Simulation summary

PBEsol run on Au2Cu2SnSb [I4mm], -1% biaxial strain in the (001) plane finished: density of states within about 0.2 eV of the Fermi level = 0.321 states/eV per atom, energy relative to the unstrained cell = 0.900 meV/atom, mean in-plane stress, positive in tension = -0.785 GPa
WC run on trigonal barium disilicide, -2.25% biaxial strain in the (11-20) plane finished: density of states within about 0.2 eV of the Fermi level = 0.357 states/eV per atom, mean Fermi velocity = 5.619 10⁵ m/s
HSE06 run on InZnAgPd [F-43m] finished: density of states within about 0.2 eV of the Fermi level = 0.241 states/eV per atom, mean Fermi velocity = 14.52 10⁵ m/s, shear modulus (Hill average) = 25.03 GPa, Young's modulus (Hill average) = 69.84 GPa, elastic constant C11 = 121.8 GPa, elastic constant C12 = 105.1 GPa
r²SCAN+rVV10 run on zirconium digermanide [Fddd], on the lattice of TaGe2 finished: density of states within about 0.2 eV of the Fermi level = 0.278 states/eV per atom
r2SCAN run on Al2MgZn2 [I4/mmm] finished: resistivity from phonons at 300 K (in the basal plane) = 6.136 μΩ cm, resistivity from phonons at 300 K (along c) = 23.19 μΩ cm, electron-phonon coupling constant λ = 0.398, electrons' mean free path at 300 K = 15.95 nm
LDA+SOC run on RuWNbTa [P4mm] finished: density of states within about 0.2 eV of the Fermi level = 0.496 states/eV per atom, mean Fermi velocity = 3.389 10⁵ m/s
LDA run on barium hexafluoroiridate(IV) [R-3m] finished: transverse speed of sound in a polycrystal = 2.075 km/s, elastic Debye temperature = 293.6 K
r2SCAN run on ordered Ba0.2Sr0.8Te [C2/m] finished: formation energy = -2.05 eV/atom
r2SCAN run on KNbCl6 [R-3], at 8 GPa (remark: without LO-TO splitting) finished: highest zone-center phonon = 406 cm-1
rVV10 run on Ga2Cu2S3Se [Cm] (remark: without LO-TO splitting) finished: highest zone-center phonon = 348 cm-1
r2SCAN run on Zn2CdBeSe4 [R3m] finished: static dielectric constant = 9.5
r²SCAN+rVV10 run on Ta2SrPb3O9 [P63/m] finished: volume = 15.8 Å³/atom
LDA run on HgAg2GeS2Te2 [C2] (remark: without LO-TO splitting) finished: highest zone-center phonon = 351 cm-1
PET-MAD-S 1.6 (machine-learned potential) run on Pd3Cu2Ge [Cmmm] finished: lowest optical phonon at the zone centre (negative if imaginary) = 88.30 cm⁻¹
PBEsol run on VNb2TaC4 [Pmm2], on the lattice of TiNb2TaC4 finished: mean distance to the nearest neighbour = 2.178 Å, mean distance from the V site to its 6 nearest neighbours = 2.177 Å
GAM run on NiRuHfSi2 [I-4m2] finished: density of states within about 0.2 eV of the Fermi level = 0.449 states/eV per atom, shear modulus (Hill average) = 114.1 GPa, Young's modulus (Hill average) = 292.4 GPa, elastic constant C11 = 299.1 GPa, elastic constant C12 = 201.0 GPa, elastic constant C13 = 156.4 GPa